First-principles data

r²SCAN gives CrRu2Ga (Fm-3m) a ρ of 10.16 g cm⁻³, a mean nearest-neighbor separation of 2.581 angstrom, a lattice constant a of 5.960 angstrom and an average Cr-site bond length (8 nearest neighbors) of 2.581 angstrom.

HSE06 gives ordered Ge0.25Si0.75C (P-4m2, tetragonal) a computed smallest direct gap of 2.354 eV.